DFT results

Task: estimate the r²SCAN on HSE06 geometries result for the carbon–copper complex (C_O–Cu_i) in quartz (silica) (#154) (charge +1, spin 1, about C1 symmetry, nucleus: O with 2 Si at 1.60 to 1.62 Å, 2.84 Å from the atom with the most spin) (remark: the ground state is unsure).
Answer: quadrupole coupling eQVzz/h of ¹⁷O -4.97 MHz and net spin on the atom (in its Voronoi cell) 0.032 electrons

Q: What does PBEsol on HSE06 geometries give for interstitial Ta in monoclinic HfO2 (P21/c) (charge -2, spin 1/2, about C1 symmetry, nucleus: O with 4 Hf at 2.15 to 2.27 Å and 1 Ta at 2.22 Å, 2.22 Å from the atom with the most spin) (remark: this charge is never the stable one; the sign means little, as η is near 1)?
A: The quadrupole coupling eQVzz/h of ¹⁷O is 1.64 MHz.

Task: estimate the r²SCAN on HSE06 geometries result for the vacancy–vacancy complex (V_O–V_O) in α-alumina (#167) (charge +1, spin 1/2, about Ci symmetry, nucleus: O with 4 Al at 1.83 to 2.01 Å, 3.57 Å from the atom with the most spin, mean of 2 alike).
Answer: quadrupole coupling eQVzz/h of ¹⁷O 2.16 MHz and net spin on the atom (in its Voronoi cell) 0.016 electrons